DD-RSH-CAM gives Ag₃SO₄F [P-43m] a theoretical minimum vertical band gap of 6.057 eV.